DFT results

| formula | case | theory | remark | substitutional energy [eV] |
|---|---|---|---|---|
| 1T-PdTe2 | W_Pd, sublattice concentration 1/9 | MS1 | doubtful: it includes the strain energy of another functional's geometry | 2.91 |